First-principles data

Formula  Space group  Theory  Result  experiment
cubic LaNiO3  Pm-3m, No. 221  r2SCAN meta-GGA  mass per unit volume 7.33 g cm⁻³; formation energy ΔE_cp relative to the most competing phases 23 meV atom⁻¹; cohesive energy per atom 5.89 eV atom⁻¹; N(E_F) 0.10 per eV per atom  LaNiO3 (rhombohedral, R-3c): density 7.219 g/cm³
Na3Mn2OsH9  R32  r2SCAN+rVV10  mass per unit volume 3.75 g cm⁻³; cohesive energy per atom 2.87 eV atom⁻¹  -
tetragonal Sr2HfZrO6  I4/m, No. 87  r2SCAN meta-GGA  mass per unit volume 6.51 g cm⁻³; formation energy ΔE_cp relative to the most competing phases 8 meV atom⁻¹; cohesive energy per atom 6.88 eV atom⁻¹  -
monoclinic Ho2(BF4)3F3  C2, No. 5  HSE06 hybrid DFT  mass per unit volume 3.76 g cm⁻³; formation energy ΔE_cp relative to the most competing phases 4 meV atom⁻¹  -
triclinic B3O3S  P-1, No. 2  r2SCAN+rVV10  mass per unit volume 2.26 g cm⁻³; formation energy ΔE_cp relative to the most competing phases 59 meV atom⁻¹; cohesive energy per atom 6.29 eV atom⁻¹  -
hexagonal CePd2Al3  P6/mmm, No. 191  r2SCAN meta-GGA  mass per unit volume 6.63 g cm⁻³; formation energy ΔE_cp relative to the most competing phases -53 meV atom⁻¹; cohesive energy per atom 4.69 eV atom⁻¹; N(E_F) 0.59 per eV per atom  -
NaLi4F5  R-3m  r2SCAN meta-GGA  mass per unit volume 2.77 g cm⁻³; formation energy ΔE_cp relative to the most competing phases 28 meV atom⁻¹; cohesive energy per atom 4.28 eV atom⁻¹  -
Hf5Nb3Te4  P4mm  r2SCAN+D4  mass per unit volume 9.78 g cm⁻³; formation energy ΔE_cp relative to the most competing phases 34 meV atom⁻¹; N(E_F) 0.74 per eV per atom  -
cubic TiMn  Pm-3m, No. 221  r2SCAN meta-GGA  mass per unit volume 6.16 g cm⁻³; formation energy ΔE_cp relative to the most competing phases -30 meV atom⁻¹; cohesive energy per atom 4.08 eV atom⁻¹; N(E_F) 0.89 per eV per atom  -
hexagonal Ti5SnS4  P-6m2, No. 187  DFT (PBE)  mass per unit volume 5.08 g cm⁻³; formation energy ΔE_cp relative to the most competing phases 20 meV atom⁻¹; cohesive energy per atom 5.43 eV atom⁻¹; N(E_F) 0.40 per eV per atom  -
eta carbide (Fe2C)  -  r2SCAN meta-GGA  mass per unit volume 7.24 g cm⁻³; formation energy ΔE_cp relative to the most competing phases 199 meV atom⁻¹; cohesive energy per atom 5.45 eV atom⁻¹; N(E_F) 0.53 per eV per atom  Fe2C (phase not stated): density 7.16 g/cm³ (X-ray density)
V5Ga3  I4/mcm  DFT (PBE)  mass per unit volume 6.86 g cm⁻³; formation energy ΔE_cp relative to the most competing phases 1 meV atom⁻¹; cohesive energy per atom 4.54 eV atom⁻¹; N(E_F) 0.90 per eV per atom  -